Simulation summary

formula & system & theory & remark & lattice constant a [angstrom] & thickness from atomic positions (z$_{max}$ − z$_{min}$) [angstrom] & Δz of the middle anion above the metals' average [angstrom] & 2D polarization P$_z$ (+z upward, normal to the layers) [pC/m] & electrostatic potential difference (top vacuum minus bottom vacuum) [V] \\
\hline
an α-In2Se3-type monolayer of In2SSe2 (Se-In-S-In-Se from the bottom) & relaxed from a polar start, fourfold metal below and sixfold above & DFT (LDA) & not checked against measurements & 3.944 & 6.51 & 0.415 & -12.53 & -1.415 \\